{"formula": "In(SeO4)(OH)", "sg": "P21/c", "case": "(001) surface", "xc": "r²SCAN+rVV10", "EA (semi-local DFT) [eV]": 5.10, "IE (semilocal DFT) [eV]": 8.37}
{"formula": "Ag2HgSnTeS3", "sg": "Cm", "xc": "HSE06+D3", "theoretical minimum direct band gap [eV]": 0.75, "theoretical band gap with SOC [eV]": 0.73, "mass per unit volume [g/cm3]": 6.19, "E_compound − E_competing phases [meV atom⁻¹]": 54}
{"formula": "manganese aluminum boride Mn4AlB4", "sg": "Immm, orthorhombic", "xc": "r²SCAN", "bulk elastic modulus [GPa]": 156}
{"formula": "In7HfGe7BO28", "sg": "P1", "case": "(-212) surface", "xc": "r²SCAN", "specific surface energy [J/m^2]": 1.08}